Computed values

r2SCAN predicts that ScIr4B (space group P6/mmm) has an enthalpy of formation of -0.41 eV per atom. r2SCAN gives Nb7As4 (space group C2/m) a partial DOS of Nb 4d states at EF per eV and Nb atom of 0.75, a partial DOS of As 4s states at EF per eV and As atom of 0.013 and a partial DOS of As 4p states at EF per eV and As atom of 0.084. r2SCAN+U gives LiAgCuCl4 (space group Imma) a hull distance of 35 meV/atom and a density of 3.59 g/cm3. r2SCAN+rVV10 gives Na3La2ScTe6 (space group C2/m) an average QTAIM charge of Na of 0.85 e, an average QTAIM charge of La of 1.74 e, an average QTAIM charge of Sc of 1.73 e and an average QTAIM charge of Te of -1.30 e. r2SCAN gives Sr3Cu4Ge4 (space group Immm) a spectral width of the indefinite-permittivity range of 0.09 eV and a ⟨ε2^inter⟩ (800–2500 nm) of 24. r2SCAN gives Sc3MgZn2 (space group P4/mmm) a Zn NQCC (absolute value) of 0.543 MHz and a highest NQR transition frequency for Zn of 0.163 MHz. r2SCAN predicts that SrCaPd2 (space group P4/mmm) has an elastic constant C11 of 74.2 GPa, an elastic constant C12 of 40.6 GPa, an elastic constant C13 of 40.9 GPa, an elastic constant C33 of 84.6 GPa, an elastic constant C44 of 20.2 GPa and an elastic constant C66 of 23.9 GPa. r2SCAN predicts that MgZr6In (space group P4/mmm) has a plasma energy of 2.89 eV, a vF,rms of 2.73 ×10⁵ m/s, a figure of merit ρ0λ of 17.6 ×10⁻¹⁶ Ω m², a min. plasma freq. of 2.84 eV, a ħω_p (max) of 2.91 eV and a resistivity–mean free path product along the best axis of 17.2 ×10⁻¹⁶ Ω m². r2SCAN gives praseodymium orthovanadate (space group I4_1/amd) a VB1–VB2 splitting of 0.00 eV. r2SCAN+rVV10 gives C12H13O9Rb (space group P-1) an enthalpy of formation of -0.68 eV per atom. r2SCAN+U predicts that CaFe2NpO6 (space group P1) has a shortest Fe–O bond length of 1.99 Å, a shortest Np–O bond length of 2.02 Å and a shortest Ca–O bond length of 2.27 Å. r2SCAN predicts that MgAuZn2 (space group Cmcm) has a V/N of 17.4 Å^3/atom. r2SCAN+rVV10 predicts that C7H6AgI2NS (space group P21/c) has an average QTAIM charge of Ag of 0.32 e, an average QTAIM charge of C of 0.08 e, an average QTAIM charge of N of -1.35 e, an average QTAIM charge of H of 0.18 e, an average QTAIM charge of S of 0.47 e and an average QTAIM charge of I of -0.52 e. r2SCAN predicts that Rb3NaPu2O9 (space group P-3m1) has a separation of the two highest valence bands in the VBM spin channel of 0.00 eV. r2SCAN gives Fe2Pd3Cu3 (space group Immm) an occupation n_3d per Fe atom of 6.6, a normalized first moment of the occupied Fe 3d projected density of states about EF of -3.18 eV, an occupation n_4d per Pd atom of 9.4, a normalized first moment of the occupied Pd 4d projected density of states about EF of -3.19 eV, an occupation n_3d per Cu atom of 9.8 and a normalized first moment of the occupied Cu 3d projected density of states about EF of -2.67 eV. r2SCAN predicts that RhPtCu (space group P3m1) has a maximum ρλ over the transport axes of 19.8 ×10⁻¹⁶ Ω m² and a degree of spin polarization of the current of -6 %.